crystal, symmetry, functional, absorption cross section per unit volume of a small sphere in water from 400 to 700 nm [μm²/μm³], absorption cross section per unit volume of a small sphere in water from 700 to 1350 nm [μm²/μm³]
Ag6 Al1, "I4/mmm, #139", r²SCAN, 21, 1.3
Sr2Ag3InAl4, P-4m2, r²SCAN, 23, 5.9
LaY2Ir7Cu2, R-3m, r²SCAN, 13, 3.0
Ba2 Ge2 O1 Sc2, "I4/mmm, #139", r2SCAN+rVV10, 15, 5.1
Al1 Hf3 Zn2, "P4/mmm, #123", r²SCAN, 15, 5.3
C1 O1 Sc6 Zn2, "Fm-3m, #225", r²SCAN, 16, 4.1
Ag2 Sc1 Zn2, "Cm, #8", r²SCAN, 17, 4.5
Sc3RhGa3Si2, P-62m, r²SCAN, 9.5, 3.8
Bi1 La2 Ni4 Sb3, "P-4m2, #115", r²SCAN, 17, 7.2
Ni2 Y2 Zn3, "C2/m, #12", r²SCAN, 17, 5.3
ScZr2Ru5Si2, P4/mbm, r²SCAN, 10, 3.3
Au5 Ga1 Pd2, "Pbam, #55", r²SCAN, 22, 4.0
Cd1 K4 Mg1 Sn2, "P-6m2, #187", r²SCAN, 15, 4.1
Au1 Ge4 Te5, "I4/mmm, #139", r2SCAN+rVV10, 6.8, 1.4
NiAs-type chromium monoselenide, "P63/mmc, #194", r²SCAN, 22, 17
Ag1 Ga1 Y1, "C2/m, #12", r²SCAN, 22, 6.0
Au2 Ca8 In1, "C2/m, #12", r²SCAN, 45, 5.8
Ca5Ge4, C2/m, r²SCAN, 11, 4.0
La1 Pt4 Sn2, "I4/mcm, #140", r²SCAN, 13, 6.1
La2 Pd5 Si2, "P4/mmm, #123", r²SCAN, 19, 4.8
ZrTi2Pd4P4, Pm, r²SCAN, 13, 3.8
Au1 B1 La2 Pd6, "C2/m, #12", r²SCAN, 19, 5.6
As3 P2 S1 Sc6, "C2/m, #12", r²SCAN, 12, 5.1
Bi1 C1 Ca1 Y2, "P4/mmm, #123", r²SCAN, 12, 11